Simulation summary

With HSE06 on r2SCAN geometries, we obtain for an In atom (with a share of the trapped electrons; neighbours O at 2.15, 2.27 and 2.28 Å; nearest metal In at 3.06 Å; 2.64 Å from the defect) at interstitial H (charge -1; as a hydroxyl; nearest metals Ga at 2.3 Å, Zn at 2.4 Å, In at 2.6 Å, Zn at 2.9 Å and In at 3.0 Å) in amorphous InGaZnO4 of low density (4.75 g/cm³) (remark: such values missed their lab check, which had only other elements; a learned potential made the glass; metals trap two of the electrons, and in HSE06 such forms are almost never as stable as charge +1) a QCC C_Q for In-115 of -308 MHz and an EFG asymmetry parameter η of 0.35.